Computed values

Task: estimate the DFT (PBEsol) result for In2PAs [Pmm2] (+3% biaxial strain in the (001) plane).
Answer: volume per atom 27.4 Å^3/atom

Q: What does DFT (PBEsol) give for BeCd4Se2Te3 [Cm] (+2% uniaxial strain along [001])?
A: The volume per atom is 28.9 Å^3/atom.

Q: What does r2SCAN meta-GGA give for N6 Nb3 Ta2 Ti1 [P3m1]?
A: The volume per atom is 10.7 Å^3/atom.

Q: What does rev-vdW-DF2 give for C1 Ge2 Pb1 [P3m1] (-2% biaxial strain in the (0001) plane)?
A: The volume per atom is 19.6 Å^3/atom.